r2SCAN+rVV10 run on C6H12N10O3 (space group P-1) finished: E_f = -0.32 eV atom⁻¹
r²SCAN run on CaInIrO6 (space group P-31c) finished: E_f = -1.49 eV atom⁻¹
r2SCAN+rVV10 run on C16H4F10N4 (space group P-1) finished: E_f = -0.65 eV atom⁻¹
r²SCAN run on La2Rh3Sb2 (space group I2_13) finished: E_f = -0.94 eV atom⁻¹